First-principles data

We ran r2SCAN meta-GGA on MgIrAs (No. 62) and found that its nearest neighbours (Ir–As) is 2.47 Å and its nearest neighbours (Mg–As) is 2.82 Å.
When Rb2SeCl6 (Fm-3m) is calculated with r2SCAN+rVV10, the nearest neighbours (Se–Cl) is 2.41 Å and the nearest neighbours (Rb–Cl) is 3.51 Å.
When Mg$_{6}$Sb$_{5}$ (No. 167) is calculated with r2SCAN+rVV10, the nearest neighbours (Sb–Sb) is 2.83 Å and the nearest neighbours (Mg–Sb) is 2.84 Å.
When Ta3NbRu2 (Cmmm) is calculated with r2SCAN meta-GGA, the nearest neighbours (Ta–Ru) is 2.73 Å and the nearest neighbours (Ta–Nb) is 2.76 Å.
We ran r2SCAN+U on CuRa2TeO6 (C2/m, monoclinic) and found that its nearest neighbours (Te–O) is 1.92 Å, its nearest neighbours (Cu–O) is 1.99 Å and its nearest neighbours (Ra–O) is 2.80 Å.
We ran r2SCAN+rVV10 on TiTa2Se2S4 (P3m1) and found that its nearest neighbours (Ta–S) is 2.48 Å and its nearest neighbours (Ti–Se) is 2.54 Å.
We ran r2SCAN meta-GGA on HfNb$_{2}$Mo (No. 71) and found that its nearest neighbours (Nb–Mo) is 2.73 Å and its nearest neighbours (Hf–Mo) is 2.88 Å.
We ran r2SCAN+rVV10 on Ba$_{3}$Sn$_{2}$Sb$_{4}$ (No. 15) and found that its nearest neighbours (Sn–Sb) is 2.77 Å and its nearest neighbours (Ba–Sb) is 3.45 Å.
We ran r2SCAN+rVV10 on C$_{8}$H$_{7}$Br$_{3}$N$_{2}$O$_{3}$ (No. 2) and found that its nearest neighbours (H–O) is 0.97 Å, its nearest neighbours (H–N) is 1.01 Å, its nearest neighbours (C–H) is 1.09 Å, its nearest neighbours (C–O) is 1.21 Å, its nearest neighbours (C–N) is 1.35 Å and its nearest neighbours (C–C) is 1.38 Å.
We ran r2SCAN meta-GGA on Ni$_{5}$SnSi (No. 123) and found that its nearest neighbours (Ni–Si) is 2.27 Å, its nearest neighbours (Ni–Ni) is 2.61 Å and its nearest neighbours (Ni–Sn) is 2.61 Å.
We ran r2SCAN+rVV10 on BaRhS$_{2}$ (No. 63) and found that its nearest neighbours (Rh–S) is 2.34 Å and its nearest neighbours (Ba–S) is 3.13 Å.
When ScCo2Al (Fm-3m) is calculated with r2SCAN meta-GGA, the nearest neighbours (Co–Al) is 2.58 Å and the nearest neighbours (Sc–Co) is 2.58 Å.
When Sc$_{3}$Ag$_{4}$Ge$_{2}$ (No. 189) is calculated with r2SCAN meta-GGA, the nearest neighbours (Ag–Ge) is 2.62 Å, the nearest neighbours (Ag–Ag) is 2.70 Å and the nearest neighbours (Sc–Ge) is 2.89 Å.
We ran r2SCAN+U on Pr2NiZrO6 (P21/c) and found that its nearest neighbours (Zr–O) is 2.08 Å, its nearest neighbours (Ni–O) is 2.10 Å and its nearest neighbours (Pr–O) is 2.37 Å.
We ran r2SCAN meta-GGA on CaCu(CO3)2 (P-1) and found that its nearest neighbours (C–O) is 1.26 Å, its nearest neighbours (Cu–O) is 1.96 Å and its nearest neighbours (Ca–O) is 2.35 Å.
We ran r2SCAN meta-GGA on YZn$_{5}$Ga$_{2}$ (No. 71) and found that its nearest neighbours (Zn–Ga) is 2.47 Å and its nearest neighbours (Y–Ga) is 3.05 Å.
When C$_{20}$H$_{24}$N$_{8}$O$_{6}$S$_{6}$ (No. 2) is calculated with r2SCAN+rVV10, the nearest neighbours (C–S) is 1.73 Å.
We ran r2SCAN+rVV10 on C$_{13}$H$_{7}$Cl$_{2}$FO$_{2}$ (No. 4) and found that its nearest neighbours (C–H) is 1.08 Å, its nearest neighbours (C–O) is 1.21 Å, its nearest neighbours (C–F) is 1.34 Å, its nearest neighbours (C–C) is 1.38 Å and its nearest neighbours (C–Cl) is 1.73 Å.
We ran r2SCAN meta-GGA on Ba$_{8}$GaGe$_{2}$ (No. 12) and found that its nearest neighbours (Ba–Ge) is 3.28 Å and its nearest neighbours (Ba–Ga) is 3.45 Å.
We ran r2SCAN meta-GGA on LaZrNbN$_{3}$ (No. 11) and found that its nearest neighbours (Nb–N) is 2.15 Å, its nearest neighbours (Zr–N) is 2.28 Å and its nearest neighbours (La–N) is 2.49 Å.
We ran r2SCAN meta-GGA on Y$_{2}$Mn$_{3}$Si$_{5}$ (No. 8) and found that its nearest neighbours (Mn–Si) is 2.33 Å and its nearest neighbours (Y–Si) is 2.90 Å.
When Ni$_{3}$Co$_{2}$Te$_{8}$ (No. 12) is calculated with r2SCAN meta-GGA, the nearest neighbours (Co–Te) is 2.54 Å and the nearest neighbours (Ni–Te) is 2.55 Å.
When Ba2CuAu6Ge (R-3m) is calculated with r2SCAN meta-GGA, the nearest neighbours (Au–Ge) is 2.53 Å, the nearest neighbours (Cu–Au) is 2.53 Å and the nearest neighbours (Ba–Au) is 3.53 Å.
We ran r2SCAN meta-GGA on β1-NiZn and found that its nearest neighbours (Ni–Zn) is 2.47 Å.